Task: estimate the r2SCAN result for CrWNb$_3$SiB$_2$ (space group Fmm2, No. 42).
Answer: average volume per atom 12.9 Å³ per atom

Q: What does r2SCAN give for Al$_2$InN$_3$ (space group Cmc2$_1$, No. 36)?
A: The ΔH$_f$ is -1.11 eV/atom.

Q: What does HSE06 give for In$_2$SeS$_2$ (space group P-3m1, No. 164)?
A: The calculated min. direct gap is 1.99 eV.

Q: What does r2SCAN give for In2Zr9N9 (space group I4/mmm)?
A: The average volume per atom is 13.8 Å³ per atom.